1. C diffusion along the Σ7 (0001) twist grain boundary in hcp Ru: GGA-PBEsol (remark: the same calculation in r2SCAN missed its lab check) segregation energy from its most stable site in bulk Ru (negative if bound) -1.35 eV